DFT results

Calculations on LaMg₂In₉ (P-3m1, No. 164) with DFT (PBE) yield a volume of 26.4 Å³/atom.